Calculated properties

* single Cu atom on Se-deficient freestanding monolayer 1H-WSe2, two neighbouring Se atoms removed from the top surface, adatom arriving from the upper side, at its relaxed position: r2SCAN+rVV10 (remark: this method missed its lab check) height above the mid-plane of the sheet 1.70 Å